{"compound": "ferroelectric orthorhombic hafnium dioxide", "system": "substitutional N on the O site, O site with 4 Hf ligands, mean bond length 2.18 Å, net spin moment 0 μB when the charge is +7 and 1 μB when it is +6", "method": "HSE06 hybrid DFT", "remark": "it has rearranged away from the named sites; a lower electronic state was found; one charge is never the lowest (negative U); an unsure charge correction; the carrier changes its orbital on the way; one vibration describes it poorly; a lower structure may be missing; from an extrapolated curve; such barriers missed their lab check, and real ones can be far lower", "classical capture barrier from the configuration-coordinate curves (electron capture at charge +7) [eV]": 0.00}
{"compound": "diamond cubic elemental silicon", "space_group": "Fd-3m", "system": "substitutional Au impurity adjacent to an interstitial Cr atom, N↑ − N↓ equivalent to 3 μB at q = 0 and 4 μB at q = -1", "method": "HSE06 hybrid DFT", "remark": "from an extrapolated curve; such barriers missed their lab check, and real ones can be far lower", "classical capture barrier from the configuration-coordinate curves (electron capture at charge 0) [eV]": 0.00, "classical capture barrier from the configuration-coordinate curves (hole capture at charge -1) [eV]": 1.56}
{"compound": "monoclinic zirconium oxide", "system": "substitutional Pt on the Zr site, total spin moment of 1 μB in the -1 charge state and 0 μB in the -2 charge state, with a metastable structure in the -1 charge state", "method": "r2SCAN meta-GGA", "remark": "one charge is never the lowest (negative U); the carrier changes its orbital on the way; the host also self-traps holes; from an extrapolated curve; such barriers missed their lab check, and real ones can be far lower", "classical capture barrier from the configuration-coordinate curves (hole capture at charge -2) [eV]": 0.14}
{"compound": "β-gallia", "system": "interstitial H atom adjacent to interstitial O, total spin moment of 1 μB in the 0 charge state and 0 μB in the -1 charge state, with a metastable structure in the 0 charge state", "method": "r2SCAN meta-GGA", "remark": "one charge is never the lowest (negative U); such barriers missed their lab check, and real ones can be far lower", "classical capture barrier from the configuration-coordinate curves (electron capture at charge 0) [eV]": 0.00}
{"compound": "wurtzite gallium mononitride", "system": "substitutional Fe on the Ga site adjacent to a N vacancy defect, N↑ − N↓ equivalent to 4 μB at q = +2 and 5 μB at q = +1", "method": "DD-r2SCAN", "remark": "from an extrapolated curve; such barriers missed their lab check, and real ones can be far lower", "classical capture barrier from the configuration-coordinate curves (hole capture at charge +1) [eV]": 0.00}
{"compound": "α-quartz silicon(IV) oxide", "space_group": "P3221", "system": "substitutional Zr on the Si site adjacent to interstitial O, total spin moment of 1 μB in the -1 charge state and 0 μB in the -2 charge state, with a metastable structure in the -2 charge state", "method": "HSE06 hybrid DFT", "remark": "the carrier changes its orbital on the way; one vibration describes it poorly; such barriers missed their lab check, and real ones can be far lower", "classical capture barrier from the configuration-coordinate curves (electron capture at charge -1) [eV]": 0.57, "Marcus capture barrier (electron capture at charge -1) [eV]": 0.15}
{"compound": "rutile germanium oxide", "system": "Ge vacancy defect, N↑ − N↓ equivalent to 1 μB at q = -3 and 0 μB at q = -4", "method": "HSE06 hybrid DFT", "remark": "the carrier changes its orbital on the way; such barriers missed their lab check, and real ones can be far lower", "classical capture barrier from the configuration-coordinate curves (electron capture at charge -3) [eV]": 0.01, "Marcus capture barrier (electron capture at charge -3) [eV]": 0.05, "Marcus capture barrier (hole capture at charge -4) [eV]": 0.12}
{"compound": "hafnium zirconate", "space_group": "Pc", "system": "substitutional F on the O site adjacent to an interstitial H atom, O position, neighbour shell 1 Hf + 2 Zr averaging 2.11 Å, spin moment 1 μB at q = +1, 0 μB at q = 0, metastable at q = +1", "method": "r2SCAN meta-GGA", "remark": "one charge is never the lowest (negative U); such barriers missed their lab check, and real ones can be far lower", "classical capture barrier from the configuration-coordinate curves (electron capture at charge +1) [eV]": 0.40}
{"compound": "antiferrodistortive strontium titanium oxide", "system": "substitutional Ag on the Ti site, N↑ − N↓ equivalent to 1 μB at q = -2 and 0 μB at q = -3", "method": "HISS", "remark": "depends on the cell's size; may include a distortion of the host itself; such barriers missed their lab check, and real ones can be far lower", "classical capture barrier from the configuration-coordinate curves (electron capture at charge -2) [eV]": 0.01, "Marcus capture barrier (electron capture at charge -2) [eV]": 0.01, "Marcus capture barrier (hole capture at charge -3) [eV]": 0.51}